First-principles data

DFT (r2SCAN) run on Pd2Si (P-62m), Fe2P-type structure, in tension along [10-10], other stresses relaxed (remark: past the first instability in r2SCAN) finished: separation of the palladium–silicon neighbours most extended by the load at 20% applied tensile strain = 2.879 Å, separation of the palladium–silicon neighbours most extended by the load at 22.5% applied tensile strain = 2.997 Å, separation of the palladium–silicon neighbours most extended by the load at 25% applied tensile strain = 3.117 Å, separation of the palladium–silicon neighbours most extended by the load at 27.5% applied tensile strain = 3.231 Å, separation of the palladium–silicon neighbours most extended by the load at 30% applied tensile strain = 3.340 Å, separation of the palladium–silicon neighbours most extended by the load at 32.5% applied tensile strain = 3.448 Å